harmonic transition-state theory on RPBE//rev-vdW-DF2 predicts that loss of one Cl from adsorbed Mo((CH3)3CN)2Cl2 to give adsorbed Mo((CH3)3CN)2Cl and an adsorbed Cl atom on Mo(110) carrying 24.0 B per nm² (1.75 nm² of surface per periodic cell) (remark: the barrier may be far too high, as the path may not begin at the reactant's lowest pose; the search may have missed a lower arrangement of the layer; no saddle was found on the path; may be too fast, as any rise to the separated fragments isn't counted) has a log10 of the fraction of gas-phase collisions with the surface that lead to reaction at 300 °C of -14.1.
r²SCAN predicts that a germanium-on-aluminum substitution next to a beryllium-on-aluminum substitution in wurtzite AlN (space group P63mc) (defect charge of 0) has an atoms-in-molecules (AIM) charge of one nitrogen atom 1.1 Å from the defect's center of -2.10 e, an atoms-in-molecules (AIM) charge of one nitrogen atom 2.1 Å from the defect's center of -2.14 e, a mean Bader charge on 2 N atoms at 2.4 Å from the defect centre of -2.41 e, a mean Bader charge on 2 Al atoms at 2.7 Å from the defect centre of 2.41 e, a mean Bader charge on 2 N atoms at 3.0 Å from the defect centre of -2.15 e and an atoms-in-molecules (AIM) charge of one nitrogen atom 3.2 Å from the defect's center of -2.41 e.
harmonic transition-state theory on rev-vdW-DF2 gives SiBr2N(CH3)2* → N(CH3)2* + SiBr2* on the Si/Ti-terminated C54-TiSi2(131) surface, indexed with a < b < c (remark: this method missed its lab check on barriers; a bond is so stretched that an adsorbate may be little more than its pieces; only an estimate, as no saddle converged; a reactant or product has no intact minimum; further bonds break past the saddle) a log10(kf/s⁻¹) at 200 °C of 5.0, a log10(kf/s⁻¹) at 300 °C of 6.3 and a log10(kf/s⁻¹) at 400 °C of 7.3.
r²SCAN predicts that interstitial beryllium next to a manganese-on-gallium substitution in alpha-GaN (charge +1, Cs symmetry, local vibrational mode: the 4th highest of 7, mostly of atoms other than the defect's Be, in a phonon gap) has a proportion of the vibrational mode's kinetic energy carried by an N neighbour 1.66 Å away from the Be of the defect (greater share of 2 such neighbours) of 0.30, a fraction of the mode's kinetic energy on an N atom 1.66 Å from the defect's Be (smaller fraction of 2 such atoms) of 0.30, a mode kinetic energy fraction on N at 1.73 Å from the defect's Be of 0.24 and a fractional contribution of the defect's beryllium atom to the kinetic energy of the mode of 0.04.
r²SCAN on r²SCAN+rVV10 geometries gives a Cl atom (in Cl3Ti; bonded to Ti; one of 3 alike) of the adsorbed product of the step TiCl4 → TiCl3* + Cl* on bare InAs(110) (coverage 0.64 per nm²) (remark: the product may have lower forms) an atoms-in-molecules (AIM) charge on Cl in the ground state of -0.58 e, a Bader charge of Cl with the core hole (hole charge included) of 0.03 e, an increase in the adsorbate's Bader electron population with the core hole (an overestimate of the charge transfer) of 0.36 and an initial-state ΔBE(Cl 2p3/2) range across like atoms (max − min) of 0.33 eV.
ωB97M-V/SMD//B3LYP-D4 gives the aqueous cleavage of the Si-O bond of Si(OSiH3)2F-OSiH3 (a cluster model of SiO2) by water (helped by acetic acid) (3 further explicit waters, etchant at 1 mol/L, associative path) (remark: this method missed its lab check) a ΔG(separated reactants → reactant complex) at 25 °C of 29.7 kJ/mol, a relative Gibbs energy of TS1 (Si-O formation, 25 °C, separated reactants taken as zero) of 45.6 kJ/mol, a ΔGIM relative to the sum of the isolated reactants (adduct intermediate, T = 25 °C) of 38.2 kJ/mol, a G(TS2) − ΣG(isolated reactants) for Si–O bond breaking with 2 H transfers at 25 °C of 64.4 kJ/mol and a Gibbs free energy of the product complex relative to the separated reactants at 25 °C of 31.2 kJ/mol.
r²SCAN gives a cadmium-on-iridium substitution in cubic IrAl (space group Pm-3m) a partial charge on cadmium from Bader analysis of -0.36 e, a μ(Cd) of 0 μ_B, a relaxation volume ΔV_rel of 6.6 Å3, a nearest Cd–Al separation of 2.65 angstrom and a nearest Cd–Ir separation of 3.00 angstrom.
rev-vdW-DF2 predicts that SiH2I2* on Si-terminated RhSi(011) (MnP prototype, b < a < c) at a preadsorbed Si coverage of 12.6 nm⁻² (1.58 nm² of surface per periodic cell) (remark: this method missed its lab check on clean surfaces; an adsorbed state may be short-lived; it may split as it lands; the search may have missed a lower arrangement of the layer; it binds differently on the clean surface) has a ΔE_ads relative to the clean surface (positive = weaker adsorption) of 0.13 eV.
HSE06-D3(BJ)//r²SCAN+rVV10 with a CCSD(T) cluster correction predicts that the etch step (*O)3Si(CH3) + HF(g) + NH3(g) → (*O)3SiF + CH4(g) + NH3(g) (HF replacing CH3, with NH3 as the proton's relay) on low-cristobalite SiO2(101) with 4.9 Si–CH3 per square nanometre (computational cell spanning 1.63 nm² in the surface plane) (remark: r2SCAN+rVV10 missed its lab check on barriers) has an activation energy from the adsorbed state of 1.75 eV, a transition-state energy relative to the separated reactants of 0.94 eV and a reverse barrier from the adsorbed products of 2.94 eV.
RPBE ΔSCF on r²SCAN+rVV10 geometries gives a C atom (in C2H4; bonded to 2 H and C, and to Cu of the surface; one of 2 alike) of the adsorbed product of the step Et* → CH2=CH2* + H* (earlier: Et is adsorbed alone) on bare (111)-oriented copper surface (adsorbed at a surface density of 1.14 × 10¹⁴ per cm²) (remark: not checked against measurements; the product may have lower forms) a vacuum-referenced C 1s binding-energy shift (work function of the adsorbate-free surface added) vs. gas-phase C2H6 (C bonded to 3 H and C) of -2.10 eV.
HSE06 predicts that H_i in a-In-Ti-O (In:Ti = 5:1) (structure 4, 155 atoms per cell, EF = EC, μ = ½E(H2)) (remark: a learned potential made the glass; not checked against measurements) has an E_f at the most stable site (q = +1) of -0.77 eV and a ΔEf(q = -1) at the lowest-energy site, with q = -1 limited to the hydride of 0.57 eV.
ωB97M-V//r²SCAN+rVV10 gives CoCp(CO)2 adsorbed on Si(110), with one H on each top Si atom (adsorbed without dissociation, 0.80/nm²) (remark: not checked against measurements) an adsorption energy E_ads (negative = exothermic) of -0.49 eV.
harmonic transition-state theory on RPBE//rev-vdW-DF2 predicts that dissociation of adsorbed Cu(CH3CH(CH2)CH3) into adsorbed Cu and adsorbed CH3CH(CH2)CH3 on Al/Cu-terminated θ-CuAl2(101) (remark: a bond is so stretched that an adsorbate may be little more than its pieces; the surface itself rearranges; only an estimate, as no saddle converged) has a log10(kf/s⁻¹) at 200 °C of 13.0, a log10(kf/s⁻¹) at 300 °C of 13.1 and a log10(kf/s⁻¹) at 400 °C of 13.1.
r²SCAN gives the F-43m phase of AlP with Be-for-Al substitution at 6.25% of the Al positions (doping level 1.5×10²¹ cm⁻³) (periodic dopants in the neutral charge state, lattice vectors of the r2SCAN-relaxed undoped host, spin-orbit effects omitted) (remark: the same calculation in HSE06 missed its lab check) an optical effective mass m*_opt (undoped host, rigid bands, same hole concentration) of 0.666 m_e and an unscreened Drude plasma frequency of the pure host with equivalent rigid-band hole doping of 1.77 eV.
r²SCAN ΔSCF on r²SCAN+rVV10 geometries predicts that a surface N atom (bonded to 2 H and 2 Hf, and to Hf of the adsorbate; level with the adsorbate-free surface's top heavy atom) beside intact adsorbed Hf(NMe2)4 on aminated monoclinic HfO2(001) with 3.8 × 10¹⁴ cm⁻² bridging NH2 and 3.8 × 10¹⁴ cm⁻² bridging OH (adsorbed at a surface density of 0.95 × 10¹⁴ per cm²) (remark: its lab check passed, but had no case like this; the surface is metastable, as it has a lower form; at best metastable, as a reacted form is lower) has a N 1s binding energy (referenced to the vacuum level of the adsorbate-free surface, calibrated to one measured line) of 402.31 eV.
r²SCAN+rVV10 predicts that the reaction O-H* + InMe3 → O-InMe2* + CH4 (first ligand exchange) on hydroxylated wurtzite ZnO(10-10), with 3.0 terminal OH, 3.0 bridging OH and 3.0 H2O per nm² (1.34 nm² cell) (remark: not checked against measurements; other bonds change too) has an adsorption energy before reaction (negative if bound) of -1.07 eV.
ωB97M-V/C-PCM//B3LYP-D4 predicts that the aqueous cleavage of the Mo-O bond of MoO2(OH)-OMoO2OH (a cluster model of MoO3) by F⁻ (1 further explicit water, etchant at 1 mol/L, a path on which the metal first binds the new group) (remark: this method missed its lab check; the metal has fewer neighbors than in many solids, so may react far more easily than its film; the metal may hold too few waters; with so few waters the barrier may be far off; ωB97M-V's barriers on metals are below measured ones; forms with a further bridge, which can be much lower, were left out) has a ΔG‡(25 °C, largest rise from reactants or any earlier minimum) of 42.4 kJ/mol and a log10 of the Eyring rate constant per bond (s⁻¹) at 25 °C and 1 M etchant of 5.4.
r²SCAN gives an O atom (bonded to 1 In, 1 Ga and 2 Zn; 2.95 Å from the defect) at interstitial H (charge -1; as H on metal; nearest metals Ga at 1.7 Å, Zn at 1.7 Å, Ga at 2.5 Å, In at 3.5 Å and In at 3.6 Å) in amorphous In-Ga-Zn-O (In:Ga:Zn = 2:3:1) (remark: such values missed their lab check; a learned potential made the glass; usually not the lowest form at this charge; includes a lasting rearrangement of the glass) a ¹⁷O quadrupole coupling C_Q (eQV_zz/h) of -1.23 MHz and a quadrupolar asymmetry of 0.72.
HSE06 on r²SCAN geometries gives a Zn atom (bonded to 4 O; 3.89 Å from the defect) at an O vacancy holding one H (charge -1; as H on metal; the missing O was bonded to 2 Ga and 1 Zn; nearest metals Ga at 1.4 Å, Ga at 1.8 Å, Zn at 2.8 Å, Ga at 3.2 Å and Ga at 3.3 Å) in a-Ga-Zn-O (cation ratio Ga:Zn = 5:1) (remark: such values missed their lab check; a learned potential made the glass; metals trap two of the electrons) an electric quadrupole interaction constant C_Q(⁶⁷Zn) of 40.1 MHz.
PBEsol on HSE06 geometries gives interstitial hydrogen next to a zinc-on-aluminum substitution in sapphire (Al2O3) (charge -1, spin 1/2, about C3 symmetry, nucleus: Al with 6 O at 1.86 to 1.98 Å, 2.79 Å from the atom with the most spin, mean of 6 alike) (remark: this charge is never the stable one; the isotropic part lacks core polarization) an isotropic hyperfine parameter a for ²⁷Al of -3.07 MHz and an axial part b of the aluminum-27 hyperfine interaction (A∥ = A_iso + 2b) of 0.60 MHz.
r²SCAN predicts that a Zn atom (bonded to 4 O; to 5 O without the defect; 2.42 Å from the defect) at interstitial H (charge -1; as H on metal; nearest metals Zn at 1.6 Å, In at 1.9 Å, Zn at 2.4 Å, Zn at 2.5 Å and Ga at 2.9 Å) in amorphous In-Ga-Zn-O (In:Ga:Zn = 2:1:3) (remark: not checked against measurements; a learned potential made the glass; usually not the lowest form at this charge; without the cell's charged background, about 0.2 eV higher per unit of positive charge; with the core hole its sign may differ) has an initial-state contribution to the Zn 1s binding energy shift from the average over Zn atoms in the defect-free film of -0.18 eV and an initial-state ΔBE(Zn 1s) vs. the same atom without the defect of 0.40 eV.
HSE06 on r²SCAN geometries predicts that a Ga atom (bonded to 4 O; 3.54 Å from the defect) at an O vacancy with one H 3.7 Å away (charge -1; as H on metal; the missing O was bonded to 1 Ga and 3 Zn; the metals nearest to the vacant site are Ga at 1.3 Å, Ga at 1.7 Å, Zn at 2.3 Å, Zn at 3.3 Å and Zn at 3.4 Å) in amorphous In-Ga-Zn oxide (In:Ga:Zn = 1:3:6) (remark: such values missed their lab check; a learned potential made the glass; metals trap two of the electrons, and in HSE06 such forms are almost never as stable as charge +1; the sign means little, as η is near 1) has a C_Q(⁷¹Ga) of -14.1 MHz.
binary-encounter-Bethe (BEB) theory on G0W0 levels//ωB97X-D3(BJ) gives gaseous Ir(Me-amd)(CO) (name: carbonyl(N,N'-dimethylacetamidinato)iridium) (remark: not checked against measurements) a total electron-impact ionization cross section at 8 eV of 0.414 Å², a total electron-impact ionization cross section at 10 eV of 1.85 Å², a total electron-impact ionization cross section at 12 eV of 3.52 Å², a total electron-impact ionization cross section at 15 eV of 6.25 Å², a total electron-impact ionization cross section at 20 eV of 11.9 Å² and a total electron-impact ionization cross section at 30 eV of 19.7 Å².
BEEF-vdW on rescaled rev-vdW-DF2 geometries gives Cl diffusion into the Al/Sc-terminated Al3Sc(111) surface (1.1 Cl nm⁻², incorporation from the most stable surface site into the most stable subsurface site (2.15–4.3 Å deep)) (remark: not checked against measurements; the saddle leads to a state with a displaced host atom) an Ea (overall, without ZPE) of 5.42 eV.